Calculated properties

Within LDA on r2SCAN+rVV10 geometries, a free-standing (001) film of 6 cation layers cut from antipolar orthorhombic (Pbca) Hf0.5Zr0.5O2 (indexed on a 10.0 × 5.2 × 5.1 Å cell, Hf and Zr in alternate planes, bare, doped with 2 Gd for Hf and 1 O vacancy per 53 Å² cell, dopants in the outermost cation layer) (remark: the same calculation in r2SCAN+rVV10 missed its lab check; includes a lasting rearrangement of the host; the doped film is only metastable with the dopants in the middle; includes a rearrangement of a face with the dopants in the middle) is found to have a segregation energy relative to the film center (negative if favorable) of -0.713 eV per Gd.